At the r2SCAN+rVV10 level, Ca4Co4BCSi2 in C2/m shows a near-Fermi-level density of states (DOS, window half-width ≈ 0.4 eV) of 0.449 states/eV per atom.